First-principles data

formula & method & remark & result \\
\hline
Hf$_{3}$Ba/a-ZrO$_{2}$ interface & r2SCAN & a learned potential made the glass & work function Φ of the detached electrode 2.63 eV; work per unit area to separate the interface without relaxation 2.82 J/m2 \\
AuSb/a-ZrO$_{2}$ interface & r2SCAN & a learned potential made the glass & work function Φ of the detached electrode 4.60 eV; work per unit area to separate the interface without relaxation 0.299 J/m2 \\
Mg$_{3}$Hf/a-HfO$_{2}$ interface & r2SCAN & a learned potential made the glass & work function Φ of the detached electrode 3.45 eV \\
FeIr on amorphous Al2O3 & r2SCAN & a learned potential made the glass & work function Φ of the detached electrode 4.66 eV; work per unit area to separate the interface without relaxation 1.67 J/m2 \\
MnTl/a-Al$_{2}$O$_{3}$ interface & r2SCAN & a learned potential made the glass & work function Φ of the detached electrode 3.64 eV; work per unit area to separate the interface without relaxation 0.346 J/m2 \\
SbSc/a-HfO$_{2}$ interface & r2SCAN & a learned potential made the glass & work function Φ of the detached electrode 3.06 eV; work per unit area to separate the interface without relaxation 2.25 J/m2 \\
NbSr/a-ZrO$_{2}$ interface & r2SCAN & a learned potential made the glass & work function Φ of the detached electrode 2.79 eV; work per unit area to separate the interface without relaxation 3.14 J/m2 \\
Sc3Mg on amorphous Al2O3 & r2SCAN & a learned potential made the glass & work function Φ of the detached electrode 3.18 eV; work per unit area to separate the interface without relaxation 3.35 J/m2 \\
PtSi$_{3}$/a-HfSiO$_{4}$ interface & r2SCAN & a learned potential made the glass & work function Φ of the detached electrode 4.66 eV; work per unit area to separate the interface without relaxation 1.20 J/m2 \\
Tl$_{3}$Ti/a-HfO$_{2}$ interface & r2SCAN & a learned potential made the glass & work function Φ of the detached electrode 3.45 eV; work per unit area to separate the interface without relaxation 1.13 J/m2 \\
W$_{3}$Os/a-Al$_{2}$O$_{3}$ interface & r2SCAN & a learned potential made the glass & work function Φ of the detached electrode 4.37 eV; work per unit area to separate the interface without relaxation 2.50 J/m2 \\
TaZr/a-Al$_{2}$O$_{3}$ interface & r2SCAN & a learned potential made the glass & work function Φ of the detached electrode 3.39 eV; work per unit area to separate the interface without relaxation 3.44 J/m2 \\
VSi on amorphous Al2O3 & r2SCAN & a learned potential made the glass & work function Φ of the detached electrode 4.40 eV; work per unit area to separate the interface without relaxation 1.20 J/m2 \\
Hf$_{3}$Co/a-Al$_{2}$O$_{3}$ interface & r2SCAN & a learned potential made the glass & work function Φ of the detached electrode 3.48 eV; work per unit area to separate the interface without relaxation 3.20 J/m2 \\
CrRu on amorphous ZrO2 & r2SCAN & a learned potential made the glass & work function Φ of the detached electrode 4.21 eV; work per unit area to separate the interface without relaxation 2.68 J/m2 \\
Sr$_{3}$Au/a-ZrO$_{2}$ interface & r2SCAN & a learned potential made the glass & work function Φ of the detached electrode 2.60 eV \\
Co$_{3}$Sc/a-HfO$_{2}$ interface & r2SCAN & a learned potential made the glass & work function Φ of the detached electrode 3.30 eV; work per unit area to separate the interface without relaxation 3.77 J/m2 \\
Sn$_{3}$Sc/a-Al$_{2}$O$_{3}$ interface & r2SCAN & a learned potential made the glass & work function Φ of the detached electrode 3.47 eV; work per unit area to separate the interface without relaxation 1.29 J/m2 \\
NiTa on amorphous Al2O3 & r2SCAN & a learned potential made the glass & work function Φ of the detached electrode 4.13 eV; work per unit area to separate the interface without relaxation 2.33 J/m2 \\
Tc$_{3}$Y/a-ZrO$_{2}$ interface & r2SCAN & a learned potential made the glass & work function Φ of the detached electrode 3.18 eV; work per unit area to separate the interface without relaxation 3.71 J/m2 \\
Sn$_{3}$Tc/a-ZrO$_{2}$ interface & r2SCAN & a learned potential made the glass & work function Φ of the detached electrode 4.29 eV; work per unit area to separate the interface without relaxation 0.419 J/m2 \\
MoZr on amorphous ZrO2 & r2SCAN & a learned potential made the glass & work function Φ of the detached electrode 3.55 eV; work per unit area to separate the interface without relaxation 3.72 J/m2 \\
Ga$_{3}$Ru/a-HfO$_{2}$ interface & r2SCAN & a learned potential made the glass & work function Φ of the detached electrode 4.24 eV; work per unit area to separate the interface without relaxation 1.07 J/m2 \\
MnTa/a-HfO$_{2}$ interface & r2SCAN & a learned potential made the glass & work function Φ of the detached electrode 3.96 eV; work per unit area to separate the interface without relaxation 3.02 J/m2 \\
MnPt/a-ZrO$_{2}$ interface & r2SCAN & a learned potential made the glass & work function Φ of the detached electrode 4.60 eV; work per unit area to separate the interface without relaxation 2.20 J/m2 \\
NiRe on amorphous Al2O3 & r2SCAN & a learned potential made the glass & work function Φ of the detached electrode 4.45 eV; work per unit area to separate the interface without relaxation 1.74 J/m2 \\
Nb3Mn on amorphous Al2O3 & r2SCAN & a learned potential made the glass & work function Φ of the detached electrode 3.79 eV; work per unit area to separate the interface without relaxation 2.76 J/m2 \\
Hf$_{3}$Pt/a-HfO$_{2}$ interface & r2SCAN & a learned potential made the glass & work function Φ of the detached electrode 3.51 eV; work per unit area to separate the interface without relaxation 3.60 J/m2 \\
V3Ti on amorphous HfO2 & r2SCAN & a learned potential made the glass & work function Φ of the detached electrode 3.69 eV; work per unit area to separate the interface without relaxation 3.88 J/m2 \\
Sc$_{3}$Bi/a-Al$_{2}$O$_{3}$ interface & r2SCAN & a learned potential made the glass & work function Φ of the detached electrode 3.04 eV; work per unit area to separate the interface without relaxation 2.67 J/m2 \\
Ru/a-HfO$_{2}$ interface & r2SCAN & a learned potential made the glass & work function Φ of the detached electrode 4.50 eV; work per unit area to separate the interface without relaxation 2.03 J/m2 \\
Ta$_{3}$Sb/a-HfO$_{2}$ interface & r2SCAN & a learned potential made the glass & work function Φ of the detached electrode 4.25 eV; work per unit area to separate the interface without relaxation 0.998 J/m2 \\